{"formula": "Ba2TeSe", "sg": "R-3m", "xc": "hybrid DFT (HSE06)", "calculated E_g [eV]": 2.39}
{"formula": "Nd2O2Se", "sg": "I4/mmm", "xc": "hybrid DFT (HSE06)", "remark": "4f levels left out", "calculated E_g [eV]": 3.18}
{"formula": "SnNbS2", "sg": "P6_3/mmc, hexagonal", "xc": "DFT (r2SCAN)", "calculated E_g [eV]": 0.00}
{"formula": "Pd3CdH2", "sg": "Cmmm, orthorhombic", "xc": "DFT (r2SCAN)", "calculated E_g [eV]": 0.00}